With DFT-r2SCAN, we obtain for the (101) V$_{4}$FeGe$_{3}$ surface [I4/mcm] (8.5-Å-thick slab) (remark: doubtful) an E$_{surf}$ of 1.66 J m-2.
With HISS, we obtain for the (110) Sc$_{3}$PtNi$_{2}$ surface [P4/mmm] (9.0-Å-thick slab) (remark: doubtful: it includes the strain energy of another functional's geometry) an E$_{surf}$ of 1.28 J m-2.
With BLYP+U, we obtain for the (010) surface of CrAs2 [Cmc21] (11.3 Å film) (remark: doubtful: it includes the strain energy of another functional's geometry) an E$_{surf}$ of 0.19 J m-2.
Calculations on the (101) Fe$_{4}$Pt$_{5}$Ni surface [P4/mmm] (10.6-Å-thick slab) with EAM (force field) yield an E$_{surf}$ of 2.71 J m-2.
Calculations on the (11$\bar{2}$0) SrLaCu$_{2}$As$_{2}$ surface [P$\bar{3}$m1] (6.2-Å-thick slab) with DFT-r2SCAN yield an E$_{surf}$ of 1.09 J m-2.
With DFT-PBEsol, we obtain for the (11$\bar{2}$0) BaPdP surface [P$\bar{6}$m2] (4.2-Å-thick slab) an E$_{surf}$ of 0.92 J m-2.
Calculations on the (100) MgLaPd$_{2}$Al surface [P4/nmm] (10.7-Å-thick slab) with DFT-HSE06 (remark: doubtful: it includes the strain energy of another functional's geometry) yield an E$_{surf}$ of 1.03 J m-2.
Calculations on the (101) PtCu$_{2}$ surface [I4$_{1}$/amd] (10.9-Å-thick slab) with DFT-PBEsol yield an E$_{surf}$ of 2.24 J m-2.